Compound & Case & Method & Remark & Result \\
\hline
tris(N,N'-diisopropylformamidinato)indium adsorbed on α-cristobalite SiO2(101) with 4.9 single silanols per nm² & coverage 0.61 × 10¹⁴ cm⁻², molecular state & r2SCAN+rVV10 & this method missed its lab check & adsorption energy (negative if bound) -1.12 eV \\
SiMe3(NHSiMe3) adsorbed on amorphous Al2O3 with 7.2 F per nm² & coverage 0.45 per nm², intact & rev-vdW-DF2//r2SCAN+rVV10 & not checked against measurements; one small patch, and a learned potential made the glass; the surface is metastable, as it has a lower form; a bond of the surface opens & adsorption energy (negative if bound) -1.64 eV \\
PH$_{3}$ on NH$_{2}$/H-terminated Si(100)-(2×1), one of each per dimer, with the NH$_{2}$ groups all on one side of the dimer row & coverage 0.85 × 10¹⁴ cm⁻², molecular state & ωB97M-V//r2SCAN+rVV10 & not checked against measurements & adsorption energy (negative if bound) -0.24 eV \\
SiH$_{3}$(NiPr$_{2}$) on fluorinated monoclinic ZrO$_{2}$(-111) with 18.0 F/nm² & coverage 0.75 × 10¹⁴ cm⁻², molecular state & RPBE-D3//r2SCAN+rVV10 & not checked against measurements; the surface is metastable, as it has a lower form; a bond of the surface opens & adsorption energy (negative if bound) -0.75 eV \\
GaMe3 adsorbed on hydroxylated monoclinic HfO2(-111), with 2.3 terminal OH, 2.3 bridging OH and 2.3 H2O per nm² & coverage 0.76 × 10¹⁴ cm⁻², molecular state & rev-vdW-DF2//r2SCAN+rVV10 & not checked against measurements; a bond of the surface opens & adsorption energy (negative if bound) -0.78 eV \\
adsorbed CO on Mo(321) & - & optB88-vdW//rev-vdW-DF2 & the same calculation in rev-vdW-DF2 missed its lab check & adsorption energy (negative if bound) -2.12 eV; formation energy (against CH4(g), H2O(g) and H2(g)) 0.51 eV \\
chd ligand (1,3-cyclohexadiene) bound to the Ru(10-15) surface & chd: 1,3-cyclohexadiene & r2SCAN+rVV10//rev-vdW-DF2 & the same calculation in rev-vdW-DF2 missed its lab check & adsorption energy (negative if bound) -3.44 eV; formation energy (against CH4(g) and H2(g)) 3.96 eV \\
Si$_{0.5}$Ge$_{0.5}$(100) with OH on each dimer's Si and H on its Ge, on alternate sides of the row, with adsorbed N$_{2}$H$_{4}$ & coverage 0.82 × 10¹⁴ cm⁻², molecular state & rev-vdW-DF2//r2SCAN+rVV10 & not checked against measurements; one random arrangement of the alloy & adsorption energy (negative if bound) -0.77 eV \\
SiH4 adsorbed on β-Si3N4(0001) with 6.0 F and 6.0 NH per nm² & coverage 0.67 per nm², intact & rev-vdW-DF2//r2SCAN+rVV10 & not checked against measurements & adsorption energy (negative if bound) -0.23 eV \\